compound & symmetry & case & method & remark & result \\
\hline
GaNb$_4$C$_2$P & P$\bar{6}$m2 & neutral vacant phosphorus site (VP), relative to the pure elements, supercell of 32 atoms & r²SCAN+rVV10+SOC & doubtful: it includes the strain energy of another functional's geometry & ΔE$_f$ 3.01 eV \\
K2CdSbH & P21/m & (100) surface, 7.1 Å film & HSE & - & electron affinity 0.97 eV \\